First-principles data

When LaRhGe3 in I4mm (r2SCAN structure) is calculated with r2SCAN with spin–orbit coupling, the (ρ₀λ)_a, constant mean free path is 21.0 ×10⁻¹⁶ Ω m², the resistivity–mean free path product for transport along c, constant-λ approximation is 17.7 ×10⁻¹⁶ Ω m² and the resistivity times electron mean free path (same λ for all states, from the directional mean of the conductivity) is 19.8 ×10⁻¹⁶ Ω m².
When a Zn atom (in CH3Zn; bonded to C, and to Si of the surface) of reacted ZnMe2 (split into CH3Zn (on Si) and CH3 (on Si)) on Si(100)-(2×1) with two H atoms per dimer, one at each end (coverage 0.85 per nm²) is calculated with r2SCAN ΔSCF on r2SCAN+rVV10 geometries (remark: its lab check passed, but had no case like this; its calibration, in a metal, may not carry over; other products may be lower), the Zn 2p3/2 binding energy (referenced to the vacuum level of the adsorbate-free surface, calibrated to one measured line) is 1027.32 eV.
We ran LAK ΔSCF on r2SCAN geometries on a-In–Ga–Zn–O with cation ratio In:Ga:Zn = 10:1:1 (defect-free, quenched sample 4) (remark: such values missed their lab check; a learned potential made the glass) and found that its change in the site-averaged binding-energy spacing ΔEB(O 1s − In 3d) on going from crystalline In2O3 to the sample is -0.15 eV, its change in the site-averaged binding-energy spacing ΔEB(O 1s − Ga 2p) on going from crystalline β-Ga2O3 to the sample is -0.38 eV and its change in the site-averaged binding-energy spacing ΔEB(O 1s − Zn 2p) on going from crystalline ZnO to the sample is -0.58 eV.
When HfO2 (Pbcn, SG 60) with cerium at 6.25% of cation sites (clamped to the polar phase's (111) plane at +2% biaxial strain, in its own lowest orientation, one quasi-random Hf30Ce2O64 cell) is calculated with PBEsol (remark: not checked against measurements), the minimum pseudocubic lattice parameter is 5.030 angstrom, the intermediate edge length of the pseudocubic cell is 5.210 angstrom and the longest pseudocubic lattice constant is 5.532 angstrom.
We ran r2SCAN+rVV10 on the GaCl3/NiAl(110) adsorption system with a bare substrate (coverage 1.08 per nm², reacted: split into GaCl2 (on Al and Ni) and Cl (on Al and Ni), 1 Ga-Cl bond opened) (remark: this method missed its lab check; counts from the monomer, though the vapour can be largely dimers; other products may be lower) and found that its ΔE_ads, reactive, from the gas phase (exothermic < 0) is -2.20 eV.
We ran ωB97M-V//ωB97X-D3(BJ) on the gas-phase dissociation Cu(acac)(PF3)⁺ → Cu(acac) + PF3⁺ (acac: acetylacetonato) (remark: not checked against measurements) and found that its dissociation energy at 0 K is 4.84 eV.
When *MoO(H2O)(NH) → *MoO(NH) + *H2O on β-Mo2N(001) (Mo/N-terminated) is calculated with optB88-vdW//rev-vdW-DF2 (remark: the same calculation in rev-vdW-DF2 missed its lab check), the ETS − EIS, with the adsorbed reactant as initial state is 0.55 eV.
We ran scalar-relativistic r2SCAN on an isolated pair of neutral Be and B atoms (lowest electronic state found, head-on collision, by centre-of-mass energy) (remark: not checked against measurements) and found that its apsis of the collision at 1 eV is 1.305 angstrom, its apsis of the collision at 3 eV is 1.206 angstrom, its apsis of the collision at 10 eV is 1.008 angstrom, its apsis of the collision at 30 eV is 0.715 angstrom, its apsis of the collision at 100 eV is 0.4464 angstrom and its apsis of the collision at 300 eV is 0.2814 angstrom.